Simulation summary

Formula & Space group & Case & Method & Remark & Volume [Å³ per atom] \\
\hline
Mg$_2$HgZn$_2$Se$_5$ (magnesium mercury zinc selenide) & R3m & +1% uniaxial strain along [11-20] & HSE06 & - & 26 \\
Cl1 Cs5 I4 & Immm & - & rev-vdW-DF2 & - & 55 \\
SrZn$_2$Ge$_2$ (strontium zinc germanide) & P$\bar{3}$m1 & - & HSE06 & - & 23 \\
Cl2 Ga1 I1 & C2/m & - & r²SCAN+rVV10 & doubtful: it relaxed to a cell whose proportions differ from the given one's by over 8% & 34 \\
Al3 N2 P1 & Imm2 & -1.6% biaxial strain in the (001) plane & PET-OMat-S (machine-learned potential) & - & 13 \\
Bi1 O3 Sb1 & Pna2$_1$ & +1.5% uniaxial strain along [100] & PBEsol & - & 17 \\
C1 Ga2 Hf4 N1 & P$\bar{3}$m1 & - & PET-MAD-S 1.6 (machine-learned potential) & - & 16 \\
AuB (gold boride) & P4/nmm & - & PBEsol & - & 12 \\
ScAuC$_2$ (scandium gold carbide) & Amm2 & - & TM & - & 13 \\
La-Y-Au-Zn compound La$_5$YAu$_4$Zn$_2$ & I4mm & - & PBEsol & - & 25 \\
Ga$_{2}$InZr & #119 & - & SCAN & - & 19 \\
Ag4 Cs1 K1 Rb2 Te4 & C2/m & - & PET-OMat-S (machine-learned potential) & - & 36 \\
Al1 B1 Ga2 P4 & I$\bar{4}$2m & - & PET-MAD-S 1.6 (machine-learned potential) & - & 18 \\
Zr-V-Sn compound ZrVSn & I4/mmm & - & r2SCAN & - & 20 \\
YMoN3 & P21/m & - & HSE06 & - & 15 \\
Ba1 I2 O4 & Ccce & - & PBEsol & - & 20 \\